First-principles data

formula & space group & system & experimental value & functional & remark & result \\
\hline
TiS2 & - & sheet, on the lattice of VS2 & - & GGA-PBE & doubtful & near-Fermi-level density of states (DOS, window half-width ≈ 0.2 eV) 0.305 states/eV per atom \\
Al2 Ga1 Mn2 Si1 & P4mm & - & - & r²SCAN+rVV10 & - & near-Fermi-level density of states (DOS, window half-width ≈ 0.2 eV) 0.334 states/eV per atom; spin polarization near the Fermi level -14.37 %; largest local magnetic moment (spin contribution) 2.272 Bohr magnetons \\
C1 N1 Nb4 S2 & P$\bar{3}$m1 & - & - & GGA-PBE & - & near-Fermi-level density of states (DOS, window half-width ≈ 0.2 eV) 0.548 states/eV per atom \\
Ba1 Ca1 Cd4 Sb4 & P2/m & +3% uniaxial strain parallel to [010] & - & GGA-PBE & doubtful & near-Fermi-level density of states (DOS, window half-width ≈ 0.2 eV) 0.039 states/eV per atom \\
Ba1 H1 Si1 Y1 & P$\bar{6}$m2 & - & - & revPBE & doubtful & near-Fermi-level density of states (DOS, window half-width ≈ 0.2 eV) 0.067 states/eV per atom \\
La2 Ni1 O6 Si1 & P4/mmm & - & - & r²SCAN & not the ground state & near-Fermi-level density of states (DOS, window half-width ≈ 0.2 eV) 0.121 states/eV per atom; spin polarization near the Fermi level -69.46 %; largest local magnetic moment (spin contribution) 1.489 Bohr magnetons \\
Ge2 Pb1 Si1 & P3m1 & -2.25% uniaxial deformation along [0001], cell otherwise fixed & - & r²SCAN & - & near-Fermi-level density of states (DOS, window half-width ≈ 0.2 eV) 0.087 states/eV per atom; strain energy 5.356 meV atom⁻¹; σ$_{uniaxial}$ (tensile > 0) -2.974 GPa \\
Ca2TiMoO6 & I4/m & on the lattice of Sr2TiMoO6 & - & GGA-PBE & - & near-Fermi-level density of states (DOS, window half-width ≈ 0.2 eV) 0.408 states/eV per atom; spin polarization near the Fermi level 24.95 % \\
CdI2-type FeBr$_{2}$ & - & -1% uniaxial strain parallel to [11$\bar{2}$0] & unstrained FeBr2 (CdI2 type, P-3m1): ordered moment = 4.4 μB (for Fe, extrapolated to 0 K) & r²SCAN+rVV10 & - & near-Fermi-level density of states (DOS, window half-width ≈ 0.2 eV) 0.799 states/eV per atom; mean Fermi velocity ⟨v$_{F}$⟩ 1.602 10⁵ m/s; spin polarization near the Fermi level -100 %; largest local magnetic moment (spin contribution) 3.575 Bohr magnetons \\
ordered PtGe$_{0.5}$Si$_{0.5}$ & Pmma & +2% (001) biaxial strain, out-of-plane dimension fixed & - & GGA-PBEsol & - & near-Fermi-level density of states (DOS, window half-width ≈ 0.2 eV) 0.184 states/eV per atom; avg. in-plane stress (+ = tension) 6.501 GPa \\
Ni3 Pb1 S2 Sn1 & R$\bar{3}$m & +3% (0001) biaxial strain & - & GGA-PBEsol & - & near-Fermi-level density of states (DOS, window half-width ≈ 0.2 eV) 0.504 states/eV per atom \\
Fe1 Mn1 Ni2 & P4/mmm & - & - & GGA-PBE & - & near-Fermi-level density of states (DOS, window half-width ≈ 0.2 eV) 0.761 states/eV per atom; mean Fermi velocity ⟨v$_{F}$⟩ 3.642 10⁵ m/s; spin polarization near the Fermi level -43.26 %; largest local magnetic moment (spin contribution) 3.385 Bohr magnetons \\
Al5 Co1 Ni2 Pt2 & C2/m & +0.8% uniaxial strain parallel to [010] & - & GGA-PBEsol & - & near-Fermi-level density of states (DOS, window half-width ≈ 0.2 eV) 0.422 states/eV per atom; strain energy 0.382 meV atom⁻¹; σ$_{uniaxial}$ (tensile > 0) 1.322 GPa \\
Ag2 Mg1 & Fd$\bar{3}$m & - & - & GGA-PBE & - & near-Fermi-level density of states (DOS, window half-width ≈ 0.2 eV) 0.399 states/eV per atom \\
Cd1 Ni1 Pt2 & C2/m & +1% (010) biaxial strain & - & revTPSS & - & near-Fermi-level density of states (DOS, window half-width ≈ 0.2 eV) 1.026 states/eV per atom; mean Fermi velocity ⟨v$_{F}$⟩ 3.249 10⁵ m/s; strain energy 2.753 meV atom⁻¹; avg. in-plane stress (+ = tension) 3.247 GPa \\
Mo1 N1 Si1 W1 & Pmm2 & +2% uniaxial strain parallel to [010] & - & r²SCAN & - & near-Fermi-level density of states (DOS, window half-width ≈ 0.2 eV) 0.396 states/eV per atom; mean Fermi velocity ⟨v$_{F}$⟩ 3.875 10⁵ m/s \\